According to DD-PBE0 on HSE06 geometries, a vanadium-on-boron substitution in c-boron nitride (charge +1, spin 1/2, about D2d symmetry, nucleus: B with 4 N at 1.54 to 1.57 Å, 2.62 Å from the atom with the most spin, mean of 4 alike) has a ¹¹B isotropic HFCC of -0.10 MHz, an axial part b of the boron-11 hyperfine tensor (where A∥ = a + 2b) of 1.29 MHz, a ¹¹B nuclear quadrupole coupling eQV_zz/h of 0.58 MHz and a spin-up minus spin-down electron count in the atom's Voronoi cell of 0.000 electrons.